DFT-PBEsol gives monoclinic HfO4Ti (space group P21/m) (on the lattice of HfZrO4) a mean NN distance of 1.956 Å and a Ti-site bond length averaged over the 4 nearest neighbours of 1.951 Å. DFT-PBEsol gives monoclinic CP5Ta6 (space group P2/m) a formation energy per atom of -0.54 eV per atom.